Within ωB97M-V//r2SCAN+rVV10, the etch reaction 1/2 In2O3(s) + 3 HCl(g) + en(g) → InCl3(en)(g) + 1.5 H2O(g) (en = ethylenediamine) of solid In2O3 (Ia-3) (remark: only r2SCAN+rVV10 has a lab check's verdict; the last uptake includes an O atom's return to its site) is found to have an overall reaction energy per atom removed of -2.01 eV.